formula & symmetry & system & functional & result \\
\hline
InGa$_{5}$BAs$_{7}$ & R3m & -1.5% uniaxial strain along [0001] & r²SCAN & elastic strain energy 2.416 meV atom⁻¹; uniaxial stress (tension positive) -2.308 GPa \\
ordered Sr$_{0.75}$Ca$_{1.25}$As & C2 & +2.25% shear strain between [010] and [001] & HISS & elastic strain energy -0.293 meV atom⁻¹; shear stress 0.496 GPa \\
B1 lead selenide & - & -1.2% uniaxial strain along [111] & GFN1-xTB (tight binding) & elastic strain energy 0.593 meV atom⁻¹; uniaxial stress (tension positive) -0.617 GPa \\
ordered Ga$_{0.75}$Al$_{0.25}$As$_{0.25}$Sb$_{0.75}$ & Pmm2 & -1.2% biaxial strain in the (100) plane & SevenNet-0 (machine-learned potential) & elastic strain energy 2.015 meV atom⁻¹; direction-averaged in-plane stress σ$_{ip}$ (positive for tension) -0.955 GPa \\
Al$_{3}$NPAs & Imm2 & +0.5% uniaxial strain along [010] & LAK & elastic strain energy 0.208 meV atom⁻¹; uniaxial stress (tension positive) 0.809 GPa \\
ordered Zr$_{0.5}$Ti$_{0.5}$PtSi & P$\bar{4}$m2 & -2.4% biaxial strain in the (100) plane, other dimensions held & MACE-MPA-0+D3(BJ) (machine-learned potential) & elastic strain energy 29.48 meV atom⁻¹; direction-averaged in-plane stress σ$_{ip}$ (positive for tension) -11.89 GPa \\
Br₅Cs₂ITh & I4mm, tetragonal & -1.6% [100] uniaxial strain & r²SCAN & elastic strain energy 0.498 meV atom⁻¹; uniaxial stress (tension positive) -0.247 GPa \\
SrAlInSnO6 & R3 & +2% biaxial strain in the (11-20) plane, other dimensions held & r²SCAN & elastic strain energy 8.345 meV atom⁻¹; direction-averaged in-plane stress σ$_{ip}$ (positive for tension) 4.413 GPa \\